Simulation summary

| compound | space group | method | result |
|---|---|---|---|
| CaCdTe2 | R-3m | r2SCAN+rVV10 | formation energy from the elements -0.91 eV per atom |
| Rh$_6$Pt$_3$Sn | R-3m, #166 | DFT-r2SCAN | crystallographic density D$_x$ 14.84 g cm⁻³; energy relative to competing phases 56 meV per atom; cohesive energy (E$_{coh}$) 5.40 eV per atom; total density of states (TDOS) at E$_F$ 1.18 per eV per atom |
| RhSnCl$_5$ | P2$_1$/c, #14 | HSEsol | calculated direct gap E$_g$^dir 3.33 eV; crystallographic density D$_x$ 2.99 g cm⁻³; energy relative to competing phases -8 meV per atom |
| FeNiGa$_6$ | Pmn2$_1$, #31 | r2SCAN+rVV10 | formation energy from the elements -0.15 eV per atom |